1. InGa2AlSb4 (R3m), (11-20) surface, 4.4 Å film: PET-OMat-S (machine-learned potential) surface energy 0.4 J m⁻²